Crystal, Space group, System, Functional, N(E) within ~0.2 eV of E_F [states/eV per atom]
Ti2SnSe6, "P-31m, no. 162", external pressure of 1 GPa, HSE06+D3(BJ), 0.061
V7Ru, "I4/mmm, no. 139", -, DFT-LDA, 1.119